DFT results

| formula | case | theory | remark | average DOS within approximately ±0.2 eV of the Fermi level [states/eV per atom] |
|---|---|---|---|---|
| ZnO | (100) film, about 11 Å thick, with Cu for the outermost Zn | DFT (r2SCAN) | doubtful: a missing or small moment may come from starting with too little spin, or none | 0.275 |